Computed values

α-AlF3(01-12) at its sixfold site, reaction Al(py)* + 3 F* → Al vacancy + AlF3(py)(g) (py = pyridine) at a top Al atom (originally bonded to 6 F), 1.92 nm² cell; ωB97M-V//r2SCAN+rVV10 (remark: not checked against measurements; a state may be metastable); desorption energy (E_des) of the etch product 5.51 eV